Computed values

When AlAg5Zn2 (space group I4/mmm) is calculated with PET-OMAD-S (machine-learned potential), the elastic modulus C11 is 107.0 GPa, the elastic modulus C12 is 108.5 GPa, the elastic modulus C13 is 105.9 GPa, the elastic modulus C33 is 112.7 GPa and the elastic modulus C44 is 64.16 GPa.
We ran SevenNet-0 (machine-learned potential) on In2Se (indium(I) selenide) (space group P-3m1, no. 164) and found that its formation energy from the elements is -0.31 eV per atom.
When AuPTe (space group Cm, no. 8) is calculated with r²SCAN (remark: doubtful: it relaxed to a cell whose proportions differ from the given one's by over 8%), the cell volume per atom is 24.5 Å³/atom.
When TaPb2BiO6 (space group I4/m, no. 87) is calculated with r²SCAN, the formation energy from the elements is -1.85 eV per atom.